First-principles data

DFT-r2SCAN run on diamond cubic Si (space group Fd-3m), Se on Si's site next to Se on Si's site, in its lowest form at each charge finished: transition level above valence band (+1/0) = 0.66 eV, pressure coefficient of the transition level's height above the valence band (+1/0) = -11 meV/GPa, pressure coefficient of the transition level's depth below the conduction band (+1/0) = -7 meV/GPa
r2SCAN+rVV10 run on AlN(10-10) with 1 ML OH atop surface Al and 1 ML H atop surface N (one per site), band of the N-H stretch of weakly hydrogen-bonded NH bonded to three Al (the lower in wavenumber of 2 such; one mode per cell) at the reacting site after the step O-H* + MoO2Cl2 → O-MoO2Cl* + HCl, 0.9 nm² surface cell (remark: the product may have lower forms) finished: mean length of the stretching bonds = 1.028 Å, Cartesian force constant between the bond's two atoms (along the bond) = 36.8 eV/Å², hydrogen-bond length from H to O = 2.29 Å
r2SCAN on HSE06 geometries run on rutile TiO2 (space group P42/mnm), Ru on Ti's site, charge +3, spin 1/2, about Cs symmetry, nucleus: O with 1 Ru at 1.74 Å and 2 Ti at 2.19 to 2.20 Å, 1.74 Å from the atom with the most spin finished: quadrupole coupling eQVzz/h of ¹⁷O = -2.63 MHz, net spin on the atom (in its Voronoi cell) = -0.010 electrons
r2SCAN+rVV10 run on freestanding Hf0.5Zr0.5O2 membrane with (-101) faces and 8 cation layers, derived from the monoclinic P21/c polymorph, Hf and Zr on alternating planes, each surface covered with 5 H2O per 35 Å² cell (remark: not checked against measurements) finished: change from the bulk in the spacing between cation layers 1 and 2 (counted from the surface, mean of both faces) = -4.8 %, change from the bulk in the spacing between cation layers 2 and 3 (counted from the surface, mean of both faces) = 2.6 %, change from the bulk in the spacing between cation layers 3 and 4 (counted from the surface, mean of both faces) = 0.3 %, change from the bulk in the spacing between cation layers 4 and 5 (counted from the surface, mean of both faces) = -0.3 %
PBEsol on HSE06 geometries run on corundum (alumina), pair made of interstitial Cu and a N-for-O substitution, charge +3, spin 3/2, about C1 symmetry, nucleus: O with 4 Al at 1.89 to 2.17 Å and 1 Cu at 1.93 Å, 2.75 Å from the atom with the most spin (remark: the sign means little, as η is near 1) finished: quadrupole coupling eQVzz/h of ¹⁷O = -3.23 MHz
RPBE on rescaled r2SCAN geometries run on Al1 Sc1 (space group Pm-3m, cubic) (remark: not checked against measurements) finished: bulk ballistic conductance per area at 300 K (along [10-1]) = 0.388 ×10¹⁵ S/m²
HSE06 on r2SCAN geometries run on non-crystalline Ga-Zn oxide of metal composition Ga:Zn = 1:1, O atom (bonded to 2 Ga and 1 Zn; 3.21 Å from the defect) at an O vacancy holding one H (charge -1; as H on metal; the missing O was bonded to 2 Ga and 2 Zn; nearest metals Ga at 1.1 Å, Ga at 1.7 Å, Zn at 2.3 Å, Zn at 2.4 Å and Zn at 3.5 Å) (remark: such values missed their lab check; a learned potential made the glass; metals trap two of the electrons) finished: quadrupole coupling C_Q of ¹⁷O = 5.86 MHz
r2SCAN+rVV10 run on aniline adsorbed on bare amorphous HfO2, coverage 0.84 per nm², intact (remark: one small patch, and a learned potential made the glass) finished: net Bader charge on the adsorbate = 0.09 e, vacuum level shift on adsorption = -0.58 eV
rev-vdW-DF2 run on bare m-ZrO2(-111) surface, ordered monolayer of the thiol C12H23F3S (R-SH → RS* + H*, R = 12,12,12-trifluorododecyl, H* on a surface anion), 4.51 molecules/nm², 2 per cell (remark: this kind of calculation missed its lab check; protons moved, so the layer isn't quite the equation's product) finished: monolayer thickness (from the uncoated surface's top atom to the molecules', not counting H) = 14.1 Å
r2SCAN+rVV10 run on TiF4 precursor or reactant on an unpassivated cubic TaN (100) surface, distorted, molecular adsorption, coverage 0.65 nm⁻² (remark: the thin slab distorts; the surface is metastable, as it has a lower form) finished: shortest bond from adsorbate F to surface Ta = 2.11 Å, shortest bond from adsorbate Ti to surface N = 2.03 Å, largest change in Ti-F bond length on adsorption = 0.263 Å
HSE06 on r2SCAN geometries run on non-crystalline In-Zn oxide of metal composition In:Zn = 1:5, Zn atom (bonded to 3 O; to 4 O without the defect; 1.71 Å from the defect) at an O vacancy with one H 2.7 Å away (charge -1; as H on metal; the missing O was bonded to 4 Zn; the metals nearest to the vacant site are Zn at 1.6 Å, Zn at 1.7 Å, Zn at 1.7 Å, Zn at 2.8 Å and Zn at 3.1 Å) (remark: such values missed their lab check; a learned potential made the glass; metals trap two of the electrons, and in HSE06 such forms are almost never as stable as charge +1) finished: quadrupole coupling C_Q of ⁶⁷Zn = 16.7 MHz
optB88-vdW//rev-vdW-DF2 run on the reaction Ir(cyclo[CH2CHCHCHCHCH])(EtCp)* → Ir(EtCp)* + cyclo[CH2CHCHCHCHCH]* on Ir(100) (remark: this method puts whole depositions too far uphill; an adsorbate's ring lies on the surface, and has nearly left its metal) finished: reaction energy (each species adsorbed separately) = -1.28 eV
r2SCAN on r2SCAN+rVV10 geometries run on unterminated 4H-SiC(11-20) surface, Si atom (in C4H12NSi; bonded to 2 C and N, and to C of the surface) of reacted SiMe3(NMe2) (split into C4H12NSi (on C and Si) and CH3 (on Si)), adsorbed at a surface density of 0.93 × 10¹⁴ per cm² (remark: other products may be lower) finished: Bader charge of Si (ground state) = 2.79 e, Bader charge of Si (with the core hole, counting its charge) = 1.81 e, adsorbate's gain of Bader electrons with the core hole (which overstates the charge transfer) = 0.73
DD-r2SCAN run on diamond (carbon), pair made of substitutional S and substitutional N, global-minimum configuration found for each charge state finished: lowest principal value of the elastic dipole (positive if it expands the crystal) (charge +1, Fermi level at the valence band top) = 16.5 eV, middle principal value of the elastic dipole (positive if it expands the crystal) (charge +1, Fermi level at the valence band top) = 16.5 eV, highest principal value of the elastic dipole (positive if it expands the crystal) (charge +1, Fermi level at the valence band top) = 49.2 eV
DFT-r2SCAN run on N vacancy near the interface of SiO2 on Si3N4 (model 2), 1.2 Å from interface 2 on the amorphous Si3N4 side, bonded to 3 Si atoms, EF at the valence-band top of amorphous Si3N4, relative to molecular N2 (remark: one site in one model; not checked against measurements) finished: formation energy (charge 0) = 4.79 eV, formation energy (charge -1) = 5.66 eV
r2SCAN ΔSCF run on amorphous 4:1:1 indium-gallium-zinc oxide, Ga atom (with a share of the trapped electrons; neighbours O at 1.85, 1.86 and 1.94 Å; nearest metal In at 2.70 Å; 1.84 Å from the defect) at an O vacancy holding one H (charge -1; as H on metal; the missing O was bonded to 2 In, 1 Ga and 1 Zn; nearest metals In at 1.7 Å, Ga at 1.8 Å, Zn at 2.3 Å, In at 2.5 Å and Zn at 3.8 Å) (remark: not checked against measurements; a learned potential made the glass; metals trap two of the electrons, and in HSE06 such forms are almost never as stable as charge +1; without the cell's charged background, about 0.2 eV higher per unit of positive charge) finished: core-level Ga 2p binding-energy shift (relative to its element's mean in the defect-free film) = -0.28 eV
DFT-HSE06 run on Ga dangling bond back-bonded to three As atoms near the HfO2/GaAs(110) interface, 1.0 Å into the GaAs from interface 1, the upper (110) face of GaAs against HfO2, total charge +1, reaction: Ga-H → bare Ga + H in a nearby bond (remark: one path at one site in one model; the bonds that change differ from those named; not checked against measurements) finished: energy of the transition state relative to the neutral passivated site alone and a hole at the valence edge of GaAs = 1.26 eV, energy of the final state relative to the neutral passivated site alone and a hole at the valence edge of GaAs = 0.98 eV
ωB97M-V//ωB97X-D3(BJ) run on AlF3 + HBr → AlBrF2 + HF (gas-phase protonolysis) finished: Eckart tunneling factor at the highest transition state (100 °C) = 1, Eckart tunneling factor at the highest transition state (200 °C) = 1, Eckart tunneling factor at the highest transition state (300 °C) = 1, Eckart tunneling factor at the highest transition state (400 °C) = 1
PBEsol ΔSCF on r2SCAN+rVV10 geometries run on uncovered (100) face of Si0.5Ge0.5, reconstructed into asymmetric dimers with primitive (2×2) periodicity, surface Si atom (bonded to Si and 2 Ge, and to Cl of the adsorbate; 0.6 Å below the adsorbate-free surface's top heavy atom) beside intact adsorbed Si2Cl6, adsorbed at a surface density of 0.82 × 10¹⁴ per cm² (remark: its lab check passed, but had no case like this; one random arrangement of the alloy; at best metastable, as a reacted form is lower) finished: core-level Si 2p3/2 binding energy (from the vacuum level of the adsorbate-free surface, calibrated to one measured line) = 104.95 eV, core-level Si 2p3/2 binding-energy shift (relative to the substrate's own line) = 0.66 eV
transition-state theory on rev-vdW-DF2//r2SCAN+rVV10 run on bare alpha-MoO3(010), ligand transfer O* + SOF2 → O-SOF* + F*, which hands F to a top Mo atom (originally bonded to 6 O), 1.29 nm² supercell (remark: not checked against measurements; the slab may be too thin) finished: log10 of the rate of crossing the barrier in s⁻¹ (from the gas at 1 Torr, per free site, 150 °C) = -15.5, log10 of the rate of crossing the barrier in s⁻¹ (from the gas at 1 Torr, per free site, 250 °C) = -12.3, log10 of the rate of crossing the barrier in s⁻¹ (from the gas at 1 Torr, per free site, 350 °C) = -10.1, log10 of the rate constant of crossing the barrier in s⁻¹ (from the adsorbed state, 150 °C) = -5.7, log10 of the rate constant of crossing the barrier in s⁻¹ (from the adsorbed state, 250 °C) = -2.3
DFT-r2SCAN run on non-crystalline In-Ga oxide of metal composition In:Ga = 2:1, O atom (bonded to 2 In and 1 Ga; to 3 In and 1 Ga without the defect; 2.14 Å from the defect) at an O vacancy (charge +2; the missing O was bonded to 2 In and 1 Ga; nearest metals Ga at 2.1 Å, In at 2.3 Å, In at 2.4 Å, In at 3.4 Å and In at 3.6 Å) (remark: not checked against measurements; a learned potential made the glass; without the cell's charged background, about 0.2 eV higher per unit of positive charge; with the core hole its sign may differ) finished: initial-state O 1s binding-energy shift (relative to its element's mean in the defect-free film) = 0.51 eV, initial-state O 1s binding-energy shift (relative to the same atom without the defect) = 0.51 eV
transition-state theory with Eckart tunneling on PW6B95-D3(BJ)//ωB97X-D3(BJ) run on abstraction reaction SnCl4 + SiCl3 → SnCl3 + SiCl4 in the gas phase finished: log10 of the rate constant in cm³ molecule⁻¹ s⁻¹ (100 °C, high-pressure limit) = -13.5, log10 of the rate constant in cm³ molecule⁻¹ s⁻¹ (200 °C, high-pressure limit) = -13.6, log10 of the rate constant in cm³ molecule⁻¹ s⁻¹ (300 °C, high-pressure limit) = -13.6, log10 of the rate constant in cm³ molecule⁻¹ s⁻¹ (400 °C, high-pressure limit) = -13.6
DFT-r2SCAN run on wurtzite GaN (space group P63mc), interstitial W, charge 0 (remark: metastable, as the same atoms form a lower defect) finished: Bader charge of Ga (mean over 2 atoms 2.8 Å from the defect's centre) = 1.58 e, Bader charge of N (mean over 2 atoms 3.0 Å from the defect's centre) = -1.60 e, Bader charge of N (mean over 3 atoms 3.5 Å from the defect's centre) = -1.60 e, Bader charge of Ga (one atom 3.5 Å from the defect's centre) = 1.63 e, Bader charge of Ga (one atom 3.7 Å from the defect's centre) = 1.63 e, Bader charge of N (one atom 3.7 Å from the defect's centre) = -1.61 e
PBEsol on HSE06 geometries run on hexagonal La2O3 (space group P-3m1), Cu on La's site, charge -1, spin 1/2, about Cs symmetry, nucleus: La with 7 O at 2.33 to 2.95 Å, 4.01 Å from the atom with the most spin finished: net spin on the atom (in its Voronoi cell) = 0.005 electrons